First-principles data

Task: estimate the MACE-MPA-0 (machine-learned potential) result for HfTiTaFe (#69).
Answer: energy of mixing from Ti2TaFe and Hf2TaFe in the I4/mmm structure 11.60 meV/atom